Compound & Space group & Case & Functional & Calculated electronic band gap [eV] & expt. \\
\hline
Fe$_{5}$Sn & C2/m & (010) surface, t$_{film}$ = 8.2 Å & HSE & 0.00 & - \\
Rb$_{2}$YScS$_{4}$ & P$\bar{3}$m1 & (11$\bar{2}$0) surface, t$_{film}$ = 5.9 Å & r²SCAN & 1.84 & - \\
ZrPt4S5Se5 & Cm & - & HSE06+D3(BJ) & 0.96 & - \\
WMoRu$_{5}$Ir & Amm2 & - & HSE & 0.00 & - \\
N-phase NaNbO$_{3}$ & - & - & r²SCAN & 3.33 & NaNbO3 (Pbcm): band gap 3.4 eV (approximate typical value) \\
W$_{3}$Sn & Pm$\bar{3}$n & - & HSE & 0.00 & - \\
Al2SeSTe & Cc & - & MS0 & 3.17 & - \\
Co$_{3}$Ni$_{3}$In$_{2}$ & Fmmm & - & LDA & 0.00 & - \\
Zr4RuRh & P4/mmm & - & r²SCAN+SOC & 0.00 & - \\
InSn$_{3}$ & - & (0001) film, around 11 Å in thickness & GGA-PBEsol & 0.00 & - \\
MgY$_{2}$CoO$_{6}$ & R$\bar{3}$ & (11$\bar{2}$0) surface, t$_{film}$ = 5.4 Å & HSE & 2.52 & - \\
ScAl2 & P63/mmc & - & r²SCAN+rVV10 & 0.00 & ScAl2 (C15 (Cu2Mg type), Fd-3m): band gap 0 eV (a metal, no gap) \\